First-principles data

F1 Fe1 Mo1 O4 (space group C2/c) / r²SCAN / E$_{form}$ -2.08 eV atom⁻¹
WNi3Cu2 (space group C2/m) / r²SCAN / E$_{form}$ 0.07 eV atom⁻¹